Ho3P2Se (P-3m1) by r2SCAN meta-GGA (remark: 4f moments left out) -> magnetic moment per atom 0.0 μB per atom